Computed values

solid-phase ZnCl<sub>2</sub>, framework structure, space group P21/c, 12 formula units per primitive cell
functional: rev-vdW-DF2
remark: this method missed its lab check on differences between like compounds; melting and decomposition are ignored; this functional's sublimation energies depend on the pseudopotentials
base-10 logarithm of the vapor pressure in Pa at 25 °C: -8.6
base-10 logarithm of the vapor pressure in Pa at 250 °C: 0.9
base-10 logarithm of the vapor pressure in Pa at 300 °C: 1.9
base-10 logarithm of the vapor pressure in Pa at 350 °C: 2.8
temperature for a sublimation pressure of 1 Torr: 583 K

solid-phase Ta<sub>4</sub>Cl<sub>16</sub>F<sub>4</sub>, I-4 phase, molecular solid, 1 formula unit in each primitive cell
functional: r2SCAN-D4//rev-vdW-DF2
remark: the same calculation in rev-vdW-DF2 missed its lab check on differences between like compounds; melting and decomposition are ignored
base-10 logarithm of the vapor pressure in Pa at 25 °C: 0.3
base-10 logarithm of the vapor pressure in Pa at 50 °C: 1.4
base-10 logarithm of the vapor pressure in Pa at 100 °C: 3.3
base-10 logarithm of the vapor pressure in Pa at 150 °C: 4.7
temperature for a sublimation pressure of 1 Torr: 340 K

solid Ga(thf)Cl3, molecular solid, P21/m, 2 f.u. per primitive cell
functional: r2SCAN+rVV10//rev-vdW-DF2
remark: the same calculation in rev-vdW-DF2 missed its lab check on differences between like compounds; melting and decomposition are ignored
base-10 logarithm of the vapor pressure in Pa at 25 °C: -1.0
base-10 logarithm of the vapor pressure in Pa at 50 °C: 0.2
base-10 logarithm of the vapor pressure in Pa at 100 °C: 2.2
base-10 logarithm of the vapor pressure in Pa at 150 °C: 3.7
temperature for a sublimation pressure of 1 Torr: 372 K

solid Hf(C8H13O3)2(OiPr)2 (C8H13O3 has SMILES CC([O-])=CC(=O)OC(C)(C)C), molecular crystal, space group C2/c, 2 formula units per primitive cell
functional: r2SCAN+rVV10//rev-vdW-DF2
remark: the same calculation in rev-vdW-DF2 missed its lab check on differences between like compounds; melting and decomposition are ignored; a very soft mode may overstate the entropy and pressure
base-10 logarithm of the vapor pressure in Pa at 25 °C: -5.0
base-10 logarithm of the vapor pressure in Pa at 100 °C: -0.1
base-10 logarithm of the vapor pressure in Pa at 150 °C: 2.2
base-10 logarithm of the vapor pressure in Pa at 200 °C: 4.0
temperature for a sublimation pressure of 1 Torr: 420 K

solid Ti(C7H9N)Br4 (C7H9N has SMILES Cc1cccc(C)n1), molecular crystal, C2, Z = 2 (primitive cell)
functional: PBE0-D4//rev-vdW-DF2
remark: the same calculation in rev-vdW-DF2 missed its lab check on differences between like compounds; melting and decomposition are ignored; this method overstates metal-organics' vapor pressures, on average over tenfold
base-10 logarithm of the vapor pressure in Pa at 25 °C: -3.6
base-10 logarithm of the vapor pressure in Pa at 125 °C: 1.3
base-10 logarithm of the vapor pressure in Pa at 175 °C: 2.9
base-10 logarithm of the vapor pressure in Pa at 225 °C: 4.2
temperature for a sublimation pressure of 1 Torr: 422 K

solid C8H20Sb2 (SMILES C[CH2][Sb]([CH2]C)[Sb]([CH2]C)[CH2]C), molecular crystal, space group P-1, 2 formula units per primitive cell
functional: rev-vdW-DF2
remark: this method missed its lab check on differences between like compounds; melting and decomposition are ignored; the crystal's bond lengths may be wrong, to judge by measurements; this functional's sublimation energies depend on the pseudopotentials
base-10 logarithm of the vapor pressure in Pa at 25 °C: -2.1
base-10 logarithm of the vapor pressure in Pa at 50 °C: -0.6
base-10 logarithm of the vapor pressure in Pa at 100 °C: 1.8
base-10 logarithm of the vapor pressure in Pa at 150 °C: 3.5
temperature for a sublimation pressure of 1 Torr: 383 K

solid Ru(C5H4Me)2, molecular solid, space group: P21/c, formula units per primitive cell: 4, packing: hypothetical, from the Fe analog
functional: r2SCAN+rVV10//rev-vdW-DF2
remark: the same calculation in rev-vdW-DF2 missed its lab check on differences between like compounds; melting and decomposition are ignored
base-10 logarithm of the vapor pressure in Pa at 25 °C: -1.1
base-10 logarithm of the vapor pressure in Pa at 75 °C: 1.3
base-10 logarithm of the vapor pressure in Pa at 125 °C: 3.0
temperature for a sublimation pressure of 1 Torr: 371 K

solid-phase NbOCl<sub>3</sub>, chain structure, P-421m, Z = 4 (primitive cell)
functional: PBE0-D4//rev-vdW-DF2
remark: the same calculation in rev-vdW-DF2 missed its lab check on differences between like compounds; melting and decomposition are ignored; the crystal's vibrations may need more k-points
base-10 logarithm of the vapor pressure in Pa at 25 °C: -3.6
base-10 logarithm of the vapor pressure in Pa at 125 °C: 1.2
base-10 logarithm of the vapor pressure in Pa at 175 °C: 2.8
base-10 logarithm of the vapor pressure in Pa at 225 °C: 4.0
temperature for a sublimation pressure of 1 Torr: 426 K

solid Mo(C5H5)(CO)3H, molecular crystal, space group P21/c, 4 formula units per primitive cell
functional: rev-vdW-DF2
remark: this method missed its lab check on differences between like compounds; melting and decomposition are ignored; this method overstates metal-organics' vapor pressures, on average over tenfold; this functional's sublimation energies depend on the pseudopotentials
base-10 logarithm of the vapor pressure in Pa at 0 °C: 0.0
base-10 logarithm of the vapor pressure in Pa at 25 °C: 1.3
base-10 logarithm of the vapor pressure in Pa at 50 °C: 2.4
base-10 logarithm of the vapor pressure in Pa at 100 °C: 4.1
temperature for a sublimation pressure of 1 Torr: 316 K

solid In(iPr-amd)3, molecular crystal, space group R3, 1 formula unit per primitive cell, an ordered model of a disordered crystal
functional: r2SCAN-D4//rev-vdW-DF2
remark: the same calculation in rev-vdW-DF2 missed its lab check on differences between like compounds; melting and decomposition are ignored; this method overstates metal-organics' vapor pressures, on average over tenfold
base-10 logarithm of the vapor pressure in Pa at 25 °C: -2.0
base-10 logarithm of the vapor pressure in Pa at 125 °C: 3.1
base-10 logarithm of the vapor pressure in Pa at 175 °C: 4.8
base-10 logarithm of the vapor pressure in Pa at 225 °C: 6.1
temperature for a sublimation pressure of 1 Torr: 373 K

solid Al2(OtBu)6, molecular crystal, space group P-1, 1 formula unit per primitive cell, hypothetical packing copied from the In analogue, an ordered model of a disordered crystal
functional: r2SCAN+rVV10//rev-vdW-DF2
remark: the same calculation in rev-vdW-DF2 missed its lab check on differences between like compounds; melting and decomposition are ignored
base-10 logarithm of the vapor pressure in Pa at 25 °C: -5.1
base-10 logarithm of the vapor pressure in Pa at 100 °C: -0.3
base-10 logarithm of the vapor pressure in Pa at 150 °C: 1.9
base-10 logarithm of the vapor pressure in Pa at 200 °C: 3.6
temperature for a sublimation pressure of 1 Torr: 430 K

solid C22H49N3Si3 (SMILES C[Si](C)(C)N(C(=NC1CCCCC1)N([Si](C)(C)C)[Si](C)(C)C)C1CCCCC1), molecular solid, P-1, 2 f.u. per primitive cell
functional: rev-vdW-DF2
remark: this method missed its lab check on differences between like compounds; melting and decomposition are ignored; this functional's sublimation energies depend on the pseudopotentials
base-10 logarithm of the vapor pressure in Pa at 25 °C: -6.9
base-10 logarithm of the vapor pressure in Pa at 150 °C: 0.3
base-10 logarithm of the vapor pressure in Pa at 200 °C: 2.1
base-10 logarithm of the vapor pressure in Pa at 250 °C: 3.5
temperature for a sublimation pressure of 1 Torr: 475 K

solid Ni(C7H14NS2)2 (C7H14NS2 has SMILES CCCN(CCC)C(=S)[S-]), molecular crystal, sp. gr. P-1, Z<sub>prim</sub> = 2, one ordered configuration of the disordered crystal
functional: r2SCAN-D4//rev-vdW-DF2
remark: the same calculation in rev-vdW-DF2 missed its lab check on differences between like compounds; melting and decomposition are ignored; this method overstates metal-organics' vapor pressures, on average over tenfold; a very soft mode may overstate the entropy and pressure
base-10 logarithm of the vapor pressure in Pa at 25 °C: -8.5
base-10 logarithm of the vapor pressure in Pa at 200 °C: 2.1
base-10 logarithm of the vapor pressure in Pa at 250 °C: 3.8
base-10 logarithm of the vapor pressure in Pa at 300 °C: 5.1
temperature for a sublimation pressure of 1 Torr: 475 K

solid Cu2(C7H12N3)2 (C7H12N3 has SMILES C1CN=C2[N-]CCCN2C1), molecular crystal, space group P21/c, 2 formula units per primitive cell
functional: PBE0-D4//rev-vdW-DF2
remark: the same calculation in rev-vdW-DF2 missed its lab check on differences between like compounds; melting and decomposition are ignored; this method overstates metal-organics' vapor pressures, on average over tenfold; a very soft mode may overstate the entropy and pressure
base-10 logarithm of the vapor pressure in Pa at 25 °C: -10.4
base-10 logarithm of the vapor pressure in Pa at 250 °C: 1.5
base-10 logarithm of the vapor pressure in Pa at 300 °C: 2.8
base-10 logarithm of the vapor pressure in Pa at 350 °C: 4.0
temperature for a sublimation pressure of 1 Torr: 545 K

solid Ga(PMe3)Cl3, molecular solid, space group: P21/m, formula units per primitive cell: 2, packing: hypothetical, from the Al analog
functional: rev-vdW-DF2
remark: this method missed its lab check on differences between like compounds; melting and decomposition are ignored; this method overstates metal-organics' vapor pressures, on average over tenfold; this functional's sublimation energies depend on the pseudopotentials
base-10 logarithm of the vapor pressure in Pa at 25 °C: -4.4
base-10 logarithm of the vapor pressure in Pa at 125 °C: 0.6
base-10 logarithm of the vapor pressure in Pa at 175 °C: 2.3
base-10 logarithm of the vapor pressure in Pa at 225 °C: 3.6
temperature for a sublimation pressure of 1 Torr: 442 K

solid Cu2(C11H23N2O)2 (C11H23N2O has SMILES CC(C)N=C([N-]C(C)C)OC(C)(C)C), molecular solid, Pbca (No. 61), 4 formula units per unit cell
functional: PBE0-D4//rev-vdW-DF2
remark: the same calculation in rev-vdW-DF2 missed its lab check on differences between like compounds; melting and decomposition are ignored; this method overstates metal-organics' vapor pressures, on average over tenfold
base-10 logarithm of the vapor pressure in Pa at 25 °C: -3.3
base-10 logarithm of the vapor pressure in Pa at 125 °C: 2.6
base-10 logarithm of the vapor pressure in Pa at 175 °C: 4.6
base-10 logarithm of the vapor pressure in Pa at 225 °C: 6.1
temperature for a sublimation pressure of 1 Torr: 387 K

W(C<sub>2</sub>HF<sub>6</sub>P)(CO)<sub>5</sub> in the solid state (where C<sub>2</sub>HF<sub>6</sub>P has the SMILES string FC(F)(F)PC(F)(F)F), molecular solid, P-1, 2 f.u. per primitive cell
functional: r2SCAN+rVV10//rev-vdW-DF2
remark: the same calculation in rev-vdW-DF2 missed its lab check on differences between like compounds; melting and decomposition are ignored; a very soft mode may overstate the entropy and pressure
base-10 logarithm of the vapor pressure in Pa at -50 °C: -4.9
base-10 logarithm of the vapor pressure in Pa at 0 °C: -0.7
base-10 logarithm of the vapor pressure in Pa at 25 °C: 0.9
base-10 logarithm of the vapor pressure in Pa at 50 °C: 2.2
temperature for a sublimation pressure of 1 Torr: 322 K

solid W(C5H5)(CF3)(CO)3 (CF3 has SMILES F[C-](F)F), molecular crystal, space group P1, 1 formula unit per primitive cell, hypothetical packing copied from the Mo analogue
functional: r2SCAN+rVV10//rev-vdW-DF2
remark: the same calculation in rev-vdW-DF2 missed its lab check on differences between like compounds; melting and decomposition are ignored
base-10 logarithm of the vapor pressure in Pa at 25 °C: -2.5
base-10 logarithm of the vapor pressure in Pa at 50 °C: -1.1
base-10 logarithm of the vapor pressure in Pa at 100 °C: 1.1
base-10 logarithm of the vapor pressure in Pa at 150 °C: 2.8
temperature for a sublimation pressure of 1 Torr: 401 K

solid Ga(acac)(Me)2, molecular solid, space group: P-1, formula units per primitive cell: 2, packing: hypothetical, from the In analog
functional: rev-vdW-DF2
remark: this method missed its lab check on differences between like compounds; melting and decomposition are ignored; this method overstates metal-organics' vapor pressures, on average over tenfold; this functional's sublimation energies depend on the pseudopotentials
base-10 logarithm of the vapor pressure in Pa at -50 °C: -1.0
base-10 logarithm of the vapor pressure in Pa at 0 °C: 2.2
base-10 logarithm of the vapor pressure in Pa at 25 °C: 3.4
base-10 logarithm of the vapor pressure in Pa at 50 °C: 4.4
temperature for a sublimation pressure of 1 Torr: 271 K

solid W(acac)(OMe)3O, molecular solid, P21/c, 4 f.u. per primitive cell
functional: rev-vdW-DF2
remark: this method missed its lab check on differences between like compounds; melting and decomposition are ignored; this method overstates metal-organics' vapor pressures, on average over tenfold; this functional's sublimation energies depend on the pseudopotentials
base-10 logarithm of the vapor pressure in Pa at 25 °C: -3.4
base-10 logarithm of the vapor pressure in Pa at 75 °C: -0.3
base-10 logarithm of the vapor pressure in Pa at 125 °C: 1.9
base-10 logarithm of the vapor pressure in Pa at 175 °C: 3.6
temperature for a sublimation pressure of 1 Torr: 404 K

solid aluminum acetylacetonate (Al(acac)3), molecular solid, P21/c, 4 f.u. per primitive cell
functional: r2SCAN-D4//rev-vdW-DF2
remark: the same calculation in rev-vdW-DF2 missed its lab check on differences between like compounds; melting and decomposition are ignored; this method overstates metal-organics' vapor pressures, on average over tenfold; a very soft mode may overstate the entropy and pressure
base-10 logarithm of the vapor pressure in Pa at 25 °C: -1.8
base-10 logarithm of the vapor pressure in Pa at 75 °C: 1.3
base-10 logarithm of the vapor pressure in Pa at 125 °C: 3.7
base-10 logarithm of the vapor pressure in Pa at 175 °C: 5.5
temperature for a sublimation pressure of 1 Torr: 363 K

solid Sb4O6 (SMILES [O]1[Sb]2[O][Sb]3[O][Sb]1[O][Sb]([O]2)[O]3), molecular crystal, space group Fd-3m, 2 formula units per primitive cell
functional: PBE0-D4//rev-vdW-DF2
remark: the same calculation in rev-vdW-DF2 missed its lab check on differences between like compounds; melting and decomposition are ignored
base-10 logarithm of the vapor pressure in Pa at 25 °C: -27.0
base-10 logarithm of the vapor pressure in Pa at 550 °C: -0.3
base-10 logarithm of the vapor pressure in Pa at 600 °C: 0.5
base-10 logarithm of the vapor pressure in Pa at 650 °C: 1.2
temperature for a sublimation pressure of 1 Torr: 990 K

solid Y(iPr-guan)3, molecular solid, P-1, 2 f.u. per primitive cell
functional: r2SCAN+rVV10//rev-vdW-DF2
remark: the same calculation in rev-vdW-DF2 missed its lab check on differences between like compounds; melting and decomposition are ignored
base-10 logarithm of the vapor pressure in Pa at 25 °C: -8.7
base-10 logarithm of the vapor pressure in Pa at 150 °C: -0.7
base-10 logarithm of the vapor pressure in Pa at 200 °C: 1.3
base-10 logarithm of the vapor pressure in Pa at 250 °C: 2.9
temperature for a sublimation pressure of 1 Torr: 497 K

solid-phase Ti(C<sub>7</sub>H<sub>13</sub>BN)Cl<sub>3</sub>, molecular crystal, P21, Z = 2 (primitive cell)
functional: PBE0-D4//rev-vdW-DF2
remark: the same calculation in rev-vdW-DF2 missed its lab check on differences between like compounds; melting and decomposition are ignored; this method overstates metal-organics' vapor pressures, on average over tenfold
base-10 logarithm of the vapor pressure in Pa at 25 °C: 0.9
base-10 logarithm of the vapor pressure in Pa at 50 °C: 2.1
base-10 logarithm of the vapor pressure in Pa at 100 °C: 3.9
base-10 logarithm of the vapor pressure in Pa at 150 °C: 5.3
temperature for a sublimation pressure of 1 Torr: 324 K